Calculated properties

Formula, Symmetry, Method, Result
Ba₂CeCu₂Te₅, C2/m, r²SCAN+rVV10, principal component of the electric field gradient at the barium site 2.92 ×10²¹ V/m²; EFG asymmetry parameter η at the Ba site 0.09; magnitude of CQ(Ba) 16.7 MHz; position of the highest-frequency peak in the barium NQR spectrum 8.35 MHz; principal component of the electric field gradient at the copper site 2.30 ×10²¹ V/m²; EFG asymmetry parameter η at the Cu site 0.32
Li₂TlI₂Br, P-4m2, r²SCAN+rVV10, principal component of the electric field gradient at the lithium site -0.033 ×10²¹ V/m²; EFG asymmetry parameter η at the Li site 0.64; magnitude of CQ(Li) 0.032 MHz; position of the highest-frequency peak in the lithium NQR spectrum 0.017 MHz; principal component of the electric field gradient at the thallium site 0.29 ×10²¹ V/m²; EFG asymmetry parameter η at the Tl site 0.00
Na₂Ni₃Cl₈, R-3m, r²SCAN+U, principal component of the electric field gradient at the sodium site -0.72 ×10²¹ V/m²; EFG asymmetry parameter η at the Na site 0.00; magnitude of CQ(Na) 1.81 MHz; position of the highest-frequency peak in the sodium NQR spectrum 0.904 MHz; principal component of the electric field gradient at the nickel site 1.46 ×10²¹ V/m²; EFG asymmetry parameter η at the Ni site 0.07
FeInF5, Immm, r²SCAN+U, principal component of the electric field gradient at the iron site -8.09 ×10²¹ V/m²; EFG asymmetry parameter η at the Fe site 0.90; principal component of the electric field gradient at the indium site 5.09 ×10²¹ V/m²; EFG asymmetry parameter η at the In site 0.30; magnitude of CQ(In) 95.0 MHz; position of the highest-frequency peak in the indium NQR spectrum 15.7 MHz
Nb₅In, Cmmm, r2SCAN meta-GGA, principal component of the electric field gradient at the indium site -5.53 ×10²¹ V/m²; EFG asymmetry parameter η at the In site 0.80; magnitude of CQ(In) 103 MHz; position of the highest-frequency peak in the indium NQR spectrum 16.3 MHz
Ca2Ag3ZnAl4, P-4m2, r2SCAN meta-GGA, principal component of the electric field gradient at the calcium site 1.15 ×10²¹ V/m²; EFG asymmetry parameter η at the Ca site 0.13; magnitude of CQ(Ca) 1.13 MHz; position of the highest-frequency peak in the calcium NQR spectrum 0.242 MHz; principal component of the electric field gradient at the zinc site -1.18 ×10²¹ V/m²; EFG asymmetry parameter η at the Zn site 0.00
PaFeSi, Cmcm, r2SCAN meta-GGA, principal component of the electric field gradient at the iron site 8.60 ×10²¹ V/m²; EFG asymmetry parameter η at the Fe site 0.12; principal component of the electric field gradient at the silicon site 2.18 ×10²¹ V/m²; EFG asymmetry parameter η at the Si site 0.20
Pd3Sb2Se2, C2/m, r2SCAN meta-GGA, principal component of the electric field gradient at the selenium site 3.35 ×10²¹ V/m²; EFG asymmetry parameter η at the Se site 0.73